Q: What does HSE06 give for wurtzite magnesium telluride (P6$_{3}$mc) (ε$_{biax}$ = -0.75% in the (0001) plane)?
A: The theoretical minimum direct band gap is 3.322 eV, the total energy per atom referenced to zero strain is 0.793 meV atom⁻¹ and the average in-plane stress (σ$_{xx}$ + σ$_{yy}$)/2 (tensile > 0) is -0.494 GPa.
When unstrained MgTe (β, wurtzite, P63mc) is measured, the band gap is 3.49 eV (direct).